Relaxed structures from a DFT study of an Al vacancy near the interface of Al2O3 on Al0.25Ga0.75N(0001)

They can include metastable forms and reference structures, such as a clean host or a free molecule. Learned potentials proposed many of the starting structures, and made any amorphous part.

A periodic cell (Al70Ga56H4N75O79, charge -1, net moment 2 μB), relaxed in r2SCAN:
284
Lattice="11.4785 0 0 -0.4415 11.47 0 -0.3357 -0.4538 23.5157" pbc="T T T"
N 3.528 0.888 0.022
N 5.611 3.171 0.037
N 8.756 2.39 0.146
N 2.562 3.994 0.097
N 10.989 4.787 0.059
N 7.883 5.486 0.069
N 0.829 10.091 0.067
N 0.388 1.675 0.183
N 4.756 6.291 0.198
N 6.958 8.587 0.19
N 6.565 0.159 0.314
N 1.772 7.08 0.263
N 10.08 7.834 0.3
N 3.983 9.332 0.266
N 9.143 10.919 0.31
Al 5.207 1.454 0.726
Ga 2.211 2.182 0.703
Ga 10.513 3.011 0.714
Ga 7.385 3.712 0.676
Ga 4.346 4.466 0.742
Ga 1.247 5.246 0.764
Ga 9.622 5.987 0.772
Ga 6.578 6.755 0.77
Al 3.522 7.569 0.828
Ga 0.386 8.345 0.831
Ga 2.594 10.622 0.753
Ga 10.981 11.337 0.791
Al 8.314 0.712 0.864
Ga 8.709 9.082 0.873
Al 5.702 9.831 0.859
N 8.26 0.673 2.744
N 5.192 1.385 2.669
N 2.175 2.16 2.687
N 10.54 2.963 2.679
N 7.418 3.717 2.677
N 4.335 4.481 2.712
N 1.261 5.294 2.728
N 9.639 6.006 2.735
N 6.549 6.79 2.724
N 3.421 7.553 2.718
N 5.685 9.886 2.747
N 2.574 10.664 2.718
N 10.971 11.366 2.741
N 0.416 8.301 2.776
N 8.752 9.081 2.794
Al 6.524 0.179 3.33
Al 3.462 0.926 3.327
Ga 0.387 1.695 3.334
Ga 8.76 2.466 3.325
Ga 5.658 3.185 3.306
Ga 2.564 3.967 3.321
Ga 7.86 5.495 3.332
Ga 4.777 6.275 3.326
Al 1.702 7.034 3.341
Ga 3.889 9.356 3.334
Ga 10.971 4.739 3.35
Ga 10.092 7.795 3.358
Ga 6.982 8.568 3.384
Ga 0.831 10.106 3.382
Ga 9.183 10.88 3.369
N 6.535 0.173 5.232
N 1.677 7.021 5.233
N 3.419 0.885 5.251
N 0.329 1.716 5.3
N 8.8 2.464 5.284
N 5.658 3.197 5.268
N 2.551 3.962 5.282
N 10.935 4.698 5.31
N 7.829 5.537 5.286
N 4.814 6.306 5.283
N 10.05 7.827 5.311
N 7.013 8.548 5.335
N 3.853 9.377 5.292
N 0.848 10.113 5.336
N 9.182 10.824 5.321
Ga -0.082 -0.095 5.922
Ga 8.305 0.672 5.904
Ga 5.185 1.415 5.906
Ga 2.115 2.176 5.946
Al 10.512 2.955 5.921
Ga 7.436 3.727 5.884
Ga 4.332 4.501 5.854
Ga 1.224 5.25 5.918
Ga 9.619 6.017 5.905
Al 6.549 6.795 5.889
Ga 3.434 7.557 5.88
Ga 0.363 8.302 5.91
Al 8.754 9.072 5.917
Ga 5.659 9.851 5.881
Al 2.571 10.626 5.922
N 10.488 2.905 7.827
N 7.455 3.699 7.829
N 4.276 4.494 7.787
N 9.624 6.006 7.846
N 6.547 6.798 7.778
N 3.422 7.59 7.824
N 8.771 9.084 7.816
N 5.608 9.851 7.822
N -0.055 -0.072 7.87
N 8.303 0.695 7.862
N 5.163 1.422 7.867
N 2.066 2.208 7.945
N 1.237 5.227 7.88
N 0.362 8.283 7.854
N 2.593 10.597 7.851
Al 8.742 2.446 8.447
Ga 5.646 3.245 8.378
Al 2.567 4 8.416
Ga 4.766 6.296 8.388
Ga 6.981 8.603 8.435
Al 3.881 9.33 8.401
Ga 6.528 0.157 8.467
Al 0.295 1.668 8.483
Ga 10.91 4.716 8.502
Ga 7.852 5.514 8.464
Ga 1.681 7.028 8.527
Ga 10.075 7.777 8.508
Ga 0.819 10.072 8.463
Ga 9.208 10.869 8.493
Ga 3.41 0.894 8.607
N 8.735 2.464 10.33
N 5.643 3.325 10.29
N 2.623 4.074 10.302
N 4.78 6.269 10.296
N 4.08 9.144 10.264
N 6.497 0.163 10.427
N 0.221 1.666 10.411
N 7.824 5.542 10.413
N 6.963 8.686 10.371
N 0.584 9.923 10.366
N 9.216 10.874 10.442
N 10.853 4.688 10.468
N 1.678 6.995 10.511
N 10.065 7.737 10.454
N 3.413 1.059 10.591
Ga 1.961 2.36 10.78
Ga 5.284 1.572 10.894
Al 4.373 4.554 10.927
Al 10.404 2.933 11.04
Ga 7.399 3.743 10.955
Ga 1.191 5.177 10.998
Ga 6.5 6.85 10.953
Ga 8.769 9.09 11.007
Al 5.641 9.891 11.031
Ga 8.301 0.679 11.062
Ga 3.474 7.486 11.072
Ga -0.062 -0.19 11.225
Ga 9.534 6.001 11.213
Ga 0.333 8.192 11.238
Al 3.294 1.165 12.521
H 8.291 0.656 12.603
O 4.705 4.691 12.637
O 1.902 2.192 12.706
O 6.576 7.327 12.711
O 4.872 1.91 12.759
O 10.307 2.906 12.837
O 7.264 3.367 12.771
O 1.074 4.746 12.789
O 9.052 8.931 12.822
O 5.261 9.87 12.753
O 3.837 7.304 12.853
O -0.151 10.532 12.92
O 8.992 6.106 13.038
O 0.231 7.736 13.076
O 2.596 11.168 13.415
Al 8.124 7.636 13.576
Al 0.547 2.909 13.702
Al 5.538 3.392 13.676
Al 5.25 8.145 13.725
Al 8.681 2.858 13.759
Al 0.828 6.181 13.803
Al 3.997 5.758 13.996
Al 10.551 9.139 13.989
Al 4.21 10.634 13.953
O 0.121 1.116 14.344
Al 1.415 -0.207 14.35
O 8.535 1.325 14.714
O 2.349 6.143 14.742
O 6.941 8.54 14.745
O -0.411 5.493 14.781
O 4.337 4.15 14.902
Al 9.315 5.724 14.862
O 5.111 6.766 14.946
O 4.234 9.218 14.925
O 5.158 0.501 14.952
O 9.54 7.663 15.026
Al 10.095 0.548 15.141
O 6.573 2.902 15.128
O 8.98 3.961 15.051
O 9.405 10.281 15.064
O 0.569 9.716 15.175
O 0.912 3.326 15.398
Al 6.796 1.119 15.493
O 7.517 5.86 15.563
Al 7.958 9.575 15.805
O 2.251 0.671 15.866
Al 6.493 7.24 16.035
Al 7.476 4.122 16.2
Al -0.069 4.695 16.341
O 7.025 10.971 16.303
Al 4.164 0.809 16.487
Al 2.271 6.383 16.495
Al 0.923 1.875 16.572
Al 4.374 4.032 16.635
Al 3.985 9.01 16.623
O 10.659 1.163 16.689
O 2.415 8.151 16.764
Al 0.945 9.238 16.825
O 9.69 5.71 16.906
Al 9.599 7.498 16.986
O 7.95 8.238 17.009
O 5.98 1.334 17.131
O 0.736 6.019 17.121
O 3.708 2.455 17.18
O 5.979 4.461 17.325
O 5.278 7.928 17.259
O 10.793 8.8 17.345
O 3.91 10.642 17.343
O 3.324 5.281 17.393
O -0.171 3.371 17.538
O 8.538 3.588 17.628
Al 9.742 2.286 17.795
Al 7.085 0.264 17.877
O 8.575 0.962 18.38
O 1.456 1.562 18.409
O 1.572 9.889 18.418
Al 9.122 5.1 18.558
Al 3.317 2.326 18.938
O 9.769 7.179 18.934
Al 5.082 7.581 18.979
Al 10.289 9.177 19.042
Al 5.938 4.551 19.123
O 5.918 10.693 19.1
Al 1.517 -0.039 19.225
Al 4.104 10.582 19.224
O -0.622 10.918 19.246
Al 0.372 3.179 19.283
O 2.177 3.709 19.309
Al 2.946 5.315 19.278
O 3.76 8.741 19.29
O 8.703 9.999 19.261
O 10.461 2.048 19.447
O 4.699 5.929 19.43
O 1.737 6.632 19.428
Al 9.819 0.364 19.518
O 3.467 0.552 19.481
O 10.685 4.786 19.536
O 4.858 3.188 19.59
O 7.598 5.075 19.597
Al -0.131 6.549 19.648
Al 1.963 8.418 19.556
Al 7.12 9.59 19.721
O 6.529 7.99 19.814
O 0.168 8.457 19.999
O 1.619 -0.318 21.077
O 6.741 1.963 21.228
O 0.561 3.384 21.208
O 3.046 5.087 21.238
O 4.029 10.545 21.214
O 9.268 0.514 21.255
O 3.434 2.211 21.419
Al 5.27 2.845 21.438
O 5.843 4.672 21.443
O 10.88 6.272 21.44
O 2.088 8.628 21.38
O 8.955 3.744 21.481
Al 7.639 5.034 21.524
O 7.232 9.671 21.501
Al 3.233 0.386 21.564
Al 10.636 4.429 21.593
O 8.051 6.831 21.611
O 4.859 7.577 21.62
O 10.037 9.189 21.626
Al 0.497 9.517 21.636
Al 2.253 3.564 21.708
Al 8.363 2.027 21.76
Al 4.51 5.823 21.83
Al 6.659 7.983 21.757
Al 3.712 8.938 21.916
Al 9.678 7.436 21.978
Al 8.757 10.385 21.999
H 0.059 1.206 22.676
H 6.251 -0.315 22.803
H 1.401 6.646 22.757

A periodic cell (Al70Ga56H4N75O79, charge -3), relaxed in r2SCAN:
284
Lattice="11.4785 0 0 -0.4415 11.47 0 -0.3357 -0.4538 23.5157" pbc="T T T"
N 3.501 0.897 0.009
N 5.592 3.19 0.029
N 8.737 2.405 0.146
N 2.539 4.007 0.117
N 10.962 4.812 0.09
N 7.866 5.506 0.065
N 0.813 10.11 0.052
N 0.366 1.692 0.195
N 4.724 6.307 0.183
N 6.93 8.608 0.181
N 6.54 0.174 0.31
N 1.746 7.097 0.269
N 10.052 7.864 0.326
N 3.957 9.345 0.254
N 9.123 10.94 0.31
Al 5.177 1.467 0.733
Ga 2.192 2.187 0.731
Ga 10.487 3.026 0.742
Ga 7.365 3.73 0.692
Ga 4.328 4.483 0.758
Ga 1.226 5.266 0.793
Ga 9.591 6.014 0.808
Ga 6.55 6.772 0.776
Al 3.498 7.587 0.843
Ga 2.574 10.635 0.77
Ga 10.964 11.347 0.813
Al 8.289 0.728 0.874
Ga 0.367 8.372 0.854
Ga 8.674 9.108 0.894
Al 5.668 9.844 0.869
N 8.232 0.684 2.74
N 5.156 1.394 2.663
N 2.151 2.165 2.701
N 10.507 2.975 2.688
N 7.391 3.726 2.673
N 4.31 4.492 2.702
N 1.231 5.304 2.734
N 6.52 6.795 2.712
N 3.394 7.565 2.718
N 5.649 9.89 2.74
N 2.546 10.669 2.72
N 9.608 6.014 2.751
N 0.388 8.318 2.785
N 8.714 9.093 2.797
N 10.943 11.366 2.752
Al 6.493 0.18 3.337
Ga 0.353 1.701 3.348
Ga 5.627 3.196 3.32
Ga 2.543 3.984 3.34
Al 3.433 0.919 3.367
Ga 8.725 2.472 3.354
Ga 10.946 4.75 3.383
Ga 7.824 5.504 3.358
Ga 4.747 6.285 3.352
Al 1.677 7.045 3.363
Ga 10.057 7.809 3.379
Ga 6.94 8.575 3.409
Ga 3.857 9.366 3.393
Ga 0.816 10.118 3.433
Ga 9.144 10.887 3.395
N 6.502 0.176 5.205
N 1.631 7.019 5.226
N 3.381 0.867 5.282
N 0.282 1.718 5.29
N 8.762 2.463 5.298
N 5.627 3.209 5.26
N 2.526 3.979 5.276
N 10.907 4.695 5.328
N 7.795 5.527 5.299
N 4.79 6.297 5.276
N 10.002 7.823 5.313
N 6.972 8.529 5.326
N 3.813 9.382 5.321
N 9.131 10.819 5.33
N 0.82 10.117 5.376
Ga 11.345 -0.091 5.933
Ga 8.24 0.663 5.941
Ga 5.173 1.414 5.887
Ga 2.072 2.193 5.921
Al 10.474 2.952 5.945
Ga 7.394 3.72 5.918
Ga 4.304 4.509 5.903
Ga 9.582 6.011 5.925
Al 6.505 6.792 5.913
Ga 0.326 8.286 5.913
Al 8.694 9.061 5.942
Ga 1.206 5.262 5.962
Ga 3.406 7.566 5.96
Ga 5.614 9.851 5.971
Al 2.558 10.591 6.088
N 5.162 1.433 7.818
N 10.452 2.894 7.846
N 4.26 4.432 7.825
N 6.511 6.77 7.79
N 3.342 7.391 7.787
N 0.3 8.248 7.839
N 8.749 9.046 7.825
N 5.765 9.914 7.803
N 11.297 -0.042 7.867
N 8.254 0.728 7.884
N 1.983 2.275 7.876
N 7.42 3.683 7.862
N 1.179 5.196 7.92
N 9.58 5.975 7.862
N 2.406 10.71 7.979
Ga 3.371 1.032 8.403
Ga 5.615 3.205 8.432
Ga 4.701 6.309 8.406
Ga 6.895 8.601 8.444
Ga 0.636 10.057 8.389
Ga 6.458 0.128 8.507
Al 0.279 1.671 8.496
Al 8.717 2.436 8.471
Al 2.535 3.989 8.451
Ga 10.876 4.693 8.508
Ga 7.8 5.502 8.475
Ga 1.686 7.04 8.507
Ga 10.03 7.753 8.502
Ga 9.097 10.853 8.472
Al 2.641 10.435 10.024
N 4.733 6.218 10.315
N 0.812 9.971 10.339
N 3.374 0.856 10.379
N 0.265 1.622 10.444
N 8.745 2.427 10.361
N 5.588 3.204 10.366
N 2.617 3.929 10.36
N 7.789 5.484 10.429
N 6.917 8.627 10.39
N 9.173 10.825 10.425
N 6.441 0.147 10.499
N 10.847 4.643 10.489
N 1.664 6.963 10.491
N 10.047 7.712 10.454
N 3.858 9.304 10.604
Al 4.359 4.511 10.943
Ga 1.214 5.15 10.896
Ga 6.443 6.805 10.934
Ga 5.097 1.451 11.018
Ga 2.068 2.149 10.962
Al 10.432 2.873 11.036
Ga 7.365 3.67 10.951
Ga 3.475 7.547 11.027
Ga 8.707 9.041 10.975
Al 5.538 9.825 11.003
Ga -0.498 11.188 11.046
Ga 8.253 0.631 11.065
Ga 0.347 8.225 11.111
Ga 9.518 5.968 11.172
H 8.358 0.665 12.605
O 4.765 4.693 12.651
O 1.146 4.886 12.74
O 6.507 7.201 12.729
O 7.305 3.313 12.793
O 8.954 8.842 12.811
O 5.419 9.809 12.804
O -0.295 10.418 12.822
O 4.699 1.991 12.9
O 1.855 2.289 12.888
O 10.405 2.9 12.874
O 3.819 7.261 12.861
O 8.98 6.049 13.026
O 0.188 7.761 13.024
O 2.615 11.2 13.403
Al 8.036 7.532 13.53
Al 0.576 3.401 13.61
Al 5.607 3.411 13.671
Al 5.225 8.121 13.703
Al 3.199 1.525 13.761
Al 8.754 2.819 13.753
Al 0.854 6.295 13.779
Al 10.439 8.983 13.902
Al 4.27 10.614 13.853
Al 4.016 5.762 13.954
Al 0.945 10.857 14.006
O 8.659 1.272 14.69
O -0.374 5.393 14.664
O 2.362 6.122 14.721
O 0.442 0.683 14.756
Al 9.336 5.686 14.81
O 6.951 8.475 14.751
O 5.356 0.432 14.882
O 4.346 4.126 14.904
O 4.215 9.231 14.897
O 5.082 6.75 14.992
O 9.6 7.593 15.006
O 6.626 2.884 15.142
O 9.018 3.927 15.057
O 0.723 9.515 15.113
O 9.454 10.177 15.062
Al 10.187 0.431 15.214
Al 6.959 1.077 15.439
O 0.833 3.295 15.361
O 2.858 1.245 15.482
O 7.533 5.834 15.512
Al 7.988 9.499 15.784
Al 6.496 7.2 16.031
Al 1.03 1.691 16.239
Al 7.518 4.114 16.201
Al -0.077 4.711 16.322
O 7.175 10.942 16.331
Al 4.427 0.915 16.459
Al 2.328 6.375 16.458
Al 4.44 4.078 16.639
Al 4.03 9.057 16.599
O 10.625 1.268 16.672
O 2.515 8.115 16.787
Al 0.987 9.095 16.786
O 9.714 5.698 16.867
Al 9.644 7.474 16.941
O 0.732 6.119 16.969
O 7.989 8.179 16.994
O 6.155 1.319 17.078
O 3.978 2.507 17.271
O 6.025 4.544 17.335
O 5.321 7.976 17.258
O 10.807 8.796 17.306
O 3.941 10.711 17.32
O 3.306 5.248 17.399
O -0.22 3.524 17.605
O 8.542 3.617 17.66
Al 9.815 2.357 17.804
Al 7.216 0.254 17.882
O 1.633 1.313 17.944
O 8.636 1.037 18.447
O 1.585 9.828 18.361
Al 9.119 5.147 18.549
Al 3.364 2.318 18.895
O 9.772 7.181 18.9
Al 5.083 7.604 18.967
Al 10.292 9.195 18.989
Al 1.547 -0.054 19.078
Al 5.944 4.586 19.146
O 5.949 10.72 19.087
O 8.71 10.018 19.231
Al 4.127 10.613 19.217
O -0.6 10.92 19.174
Al 0.303 3.384 19.319
O 2.139 3.622 19.252
Al 2.935 5.271 19.273
O 3.769 8.77 19.279
O 10.623 2.046 19.446
O 4.679 5.954 19.41
O 1.704 6.603 19.409
Al 9.889 0.404 19.526
O 3.465 0.575 19.498
Al 1.97 8.407 19.534
O 4.853 3.232 19.633
O 10.642 4.862 19.596
O 7.603 5.116 19.61
Al -0.162 6.606 19.711
Al 7.136 9.602 19.721
O 6.524 8.011 19.817
O 0.157 8.471 19.979
O 1.611 -0.315 21.005
O 6.736 1.99 21.228
O 0.56 3.518 21.224
O 3.047 5.064 21.2
O 4.024 10.559 21.203
O 9.296 0.547 21.25
O 3.416 2.224 21.436
O 5.84 4.712 21.44
O 2.079 8.629 21.354
Al 3.207 0.399 21.544
Al 5.261 2.868 21.465
O 8.953 3.766 21.487
Al 7.633 5.065 21.541
O 10.863 6.334 21.487
O 7.242 9.694 21.494
O 8.044 6.865 21.616
O 4.842 7.595 21.605
O 10.032 9.222 21.619
Al 0.494 9.545 21.62
Al 10.612 4.49 21.671
Al 8.354 2.049 21.773
Al 2.246 3.569 21.753
Al 4.491 5.841 21.826
Al 6.643 8.01 21.764
Al 3.695 8.955 21.914
Al 9.652 7.487 22.02
Al 8.757 10.419 22.007
H 0.034 1.216 22.688
H 6.225 -0.3 22.801
H 1.367 6.667 22.765

A periodic cell (Al70Ga56H4N75O79, charge +3), relaxed in r2SCAN:
284
Lattice="11.4785 0 0 -0.4415 11.47 0 -0.3357 -0.4538 23.5157" pbc="T T T"
N 3.504 0.885 0.039
N 5.584 3.171 0.037
N 2.535 3.994 0.134
N 10.96 4.789 0.143
N 7.857 5.486 0.081
N 0.814 10.086 0.087
N 0.366 1.682 0.22
N 8.737 2.391 0.157
N 4.721 6.284 0.238
N 6.932 8.583 0.209
N 6.545 0.159 0.34
N 1.742 7.077 0.301
N 10.051 7.838 0.332
N 3.956 9.319 0.298
N 9.129 10.927 0.322
Al 5.185 1.454 0.745
Ga 2.188 2.178 0.742
Ga 7.362 3.716 0.694
Ga 10.483 3.003 0.77
Ga 4.326 4.459 0.778
Ga 1.229 5.254 0.825
Ga 9.579 6 0.826
Ga 6.553 6.754 0.801
Ga 2.573 10.62 0.784
Ga 10.964 11.338 0.816
Al 8.296 0.715 0.886
Al 3.49 7.564 0.876
Ga 0.359 8.348 0.868
Ga 8.682 9.094 0.901
Al 5.679 9.83 0.883
N 5.169 1.401 2.697
N 2.151 2.176 2.732
N 10.511 2.979 2.727
N 7.397 3.732 2.699
N 4.312 4.495 2.741
N 8.246 0.69 2.769
N 1.236 5.313 2.78
N 9.61 6.024 2.786
N 6.524 6.803 2.757
N 3.393 7.562 2.763
N 0.389 8.315 2.813
N 8.728 9.102 2.826
N 5.663 9.897 2.771
N 2.549 10.677 2.754
N 10.945 11.38 2.767
Al 6.51 0.19 3.337
Ga 5.639 3.208 3.32
Ga 2.545 3.992 3.346
Al 3.441 0.939 3.35
Ga 0.354 1.705 3.356
Ga 8.731 2.482 3.361
Ga 10.946 4.758 3.391
Ga 7.831 5.511 3.368
Ga 4.754 6.29 3.359
Al 1.674 7.055 3.391
Ga 10.065 7.818 3.395
Ga 6.959 8.583 3.412
Ga 3.871 9.367 3.352
Ga 0.798 10.121 3.402
Ga 9.162 10.899 3.401
N 6.528 0.198 5.244
N 3.397 0.909 5.312
N 0.293 1.739 5.335
N 8.772 2.495 5.334
N 5.639 3.244 5.289
N 2.532 4.008 5.316
N 7.801 5.566 5.333
N 4.789 6.33 5.324
N 1.645 7.06 5.299
N 3.835 9.399 5.314
N 10.917 4.727 5.364
N 10.025 7.861 5.36
N 6.99 8.579 5.371
N 0.803 10.142 5.365
N 9.166 10.859 5.369
Ga 8.286 0.701 5.933
Ga 5.206 1.459 5.855
Ga 2.065 2.236 5.897
Ga 7.41 3.761 5.917
Ga 4.313 4.534 5.893
Ga 9.593 6.05 5.924
Al 6.519 6.83 5.921
Ga 3.421 7.589 5.91
Al 8.725 9.108 5.948
Ga 5.636 9.884 5.897
Al 2.529 10.61 5.904
Ga 11.373 -0.064 5.97
Al 10.487 2.985 5.954
Ga 1.205 5.286 5.959
Ga 0.328 8.347 5.954
N 4.253 4.524 7.846
N 6.509 6.849 7.823
N 5.584 9.917 7.84
N 8.276 0.738 7.915
N 5.173 1.482 7.851
N 10.483 2.938 7.881
N 7.419 3.734 7.885
N 9.599 6.049 7.879
N 3.411 7.642 7.86
N 0.324 8.362 7.937
N 8.745 9.138 7.861
N 2.523 10.606 7.862
N -0.078 -0.011 7.965
N 2.042 2.26 7.95
N 1.234 5.265 7.96
Ga 3.393 0.949 8.139
Ga 5.613 3.285 8.431
Ga 4.731 6.335 8.432
Ga 6.495 0.205 8.485
Al 0.304 1.73 8.541
Al 8.726 2.49 8.464
Al 2.561 4.017 8.475
Ga 10.883 4.76 8.503
Ga 7.818 5.564 8.461
Ga 1.671 7.104 8.51
Ga 10.028 7.821 8.529
Ga 6.945 8.663 8.456
Al 3.875 9.382 8.468
Ga 9.173 10.916 8.531
Ga 0.746 10.131 8.56
N 3.988 9.361 10.289
N 8.732 2.521 10.36
N 5.57 3.329 10.379
N 2.622 4.037 10.401
N 7.777 5.592 10.422
N 4.719 6.302 10.362
N 6.951 8.758 10.402
N 6.44 0.234 10.469
N 0.271 1.742 10.518
N 10.845 4.745 10.488
N 1.659 7.135 10.506
N 10.015 7.776 10.491
N 9.174 10.941 10.521
N 3.258 0.707 10.589
O 0.454 10.061 10.58
Ga 7.384 3.805 10.932
Ga 1.187 5.315 10.875
Ga 6.454 6.925 10.925
Al 4.349 4.61 11.031
Ga 3.478 7.698 10.991
Ga 8.736 9.137 11.048
Al 5.569 9.929 11.022
Ga 8.263 0.739 11.065
Al 10.387 3.009 11.065
N 2.669 11.16 11.064
Ga 5.449 1.645 11.184
Ga 1.871 2.506 11.197
Ga 9.492 6.036 11.19
Ga 0.256 8.252 11.2
Ga 11.292 -0.007 11.311
H 8.216 0.762 12.599
O 7.207 3.333 12.738
O 1.122 5.072 12.696
O 6.542 7.374 12.698
O 4.682 1.974 12.822
O 4.639 4.751 12.81
O 3.843 7.556 12.806
O 5.332 9.994 12.79
O 10.337 2.998 12.883
O 9.095 8.953 12.891
O 1.802 2.496 13.023
O 8.955 6.113 13.036
O 0.21 7.955 13.134
O -0.059 -0.008 13.413
O 3.084 -0.059 13.542
Al 8.086 7.626 13.53
Al 8.642 2.846 13.742
Al 5.538 3.356 13.695
Al 0.436 3.692 13.697
Al 5.31 8.299 13.732
Al 3.944 6.09 13.794
Al 0.816 6.407 13.823
Al 4.231 10.759 13.948
Al 3.172 1.883 14.066
Al 10.451 8.953 14.215
Al 1.521 -0.262 14.349
O 8.574 1.24 14.604
O -0.406 5.333 14.563
O 2.384 6.195 14.652
Al 9.288 5.67 14.836
O 6.967 8.489 14.759
Al 10.122 0.376 14.854
O 4.07 3.313 14.889
O 5.084 6.759 14.92
O 4.308 9.331 14.944
O 5.211 0.586 15.04
O 8.985 3.918 15.037
O 6.651 2.882 15.081
O 9.625 7.549 15.064
O 0.597 9.718 15.176
O 9.399 10.154 15.171
O 2.035 1.099 15.393
O 0.914 3.458 15.373
Al 6.945 1.098 15.474
O 7.507 5.801 15.563
Al 7.931 9.495 15.883
Al 6.486 7.175 16.041
O 10.776 1.278 16.228
Al 7.49 4.073 16.215
Al -0.089 4.759 16.33
O 7.001 10.902 16.274
Al 2.359 6.378 16.427
Al 0.947 2.031 16.555
Al 4.304 3.829 16.6
Al 4.052 9.036 16.639
O 2.511 8.141 16.692
Al 4.67 0.813 16.762
O 9.743 5.626 16.839
O 0.709 6.227 16.796
Al 0.965 9.095 16.832
Al 9.631 7.416 17.03
O 7.963 8.125 17.005
O 6.293 1.389 17.187
O 5.917 4.353 17.235
O 5.305 7.905 17.247
O 3.814 2.257 17.284
O 3.243 5.109 17.263
O 10.785 8.763 17.32
O 4.016 10.655 17.414
O -0.091 3.369 17.501
Al 9.848 2.246 17.648
O 8.585 3.528 17.599
Al 7.278 0.167 17.897
O 8.817 0.847 18.175
O 1.549 1.396 18.202
O 1.587 9.797 18.375
Al 9.112 5.056 18.555
O 9.751 7.101 18.887
Al 3.284 2.241 19.018
Al 5.081 7.546 18.979
Al 10.302 9.173 19.022
Al 5.897 4.508 19.067
O 5.994 10.699 19.13
Al 1.561 -0.108 19.168
O 8.707 9.968 19.222
O -0.59 10.885 19.196
O 10.546 2.027 19.344
Al 0.303 3.301 19.336
O 2.123 3.636 19.257
Al 2.93 5.238 19.279
O 4.657 5.881 19.292
O 1.7 6.566 19.326
O 3.768 8.715 19.28
Al 4.171 10.537 19.346
O 10.699 4.802 19.448
Al 9.897 0.365 19.513
O 3.479 0.477 19.528
O 7.561 5.03 19.539
O 4.823 3.168 19.593
Al 1.965 8.359 19.561
Al -0.171 6.54 19.701
O 6.512 7.964 19.827
Al 7.153 9.54 19.76
O 0.15 8.402 19.981
O 1.615 -0.374 21.05
O 9.27 0.518 21.215
O 6.736 1.981 21.212
O 0.527 3.452 21.229
O 3.039 5.05 21.207
O 4.035 10.494 21.257
O 3.373 2.191 21.387
O 5.812 4.682 21.434
O 2.072 8.567 21.376
Al 5.256 2.848 21.452
O 8.956 3.748 21.475
Al 7.61 5.025 21.523
O 10.822 6.243 21.456
O 7.258 9.637 21.52
Al 3.206 0.353 21.589
O 8.032 6.812 21.605
O 4.832 7.534 21.615
O 10.039 9.181 21.623
Al 0.489 9.493 21.66
Al 8.348 2.027 21.78
Al 2.224 3.554 21.766
Al 10.607 4.431 21.753
Al 6.637 7.959 21.789
Al 4.476 5.795 21.893
Al 9.643 7.434 22.017
Al 3.687 8.887 21.959
Al 8.764 10.392 22.015
H 0.033 1.216 22.713
H 6.232 -0.319 22.829
H 1.379 6.645 22.795
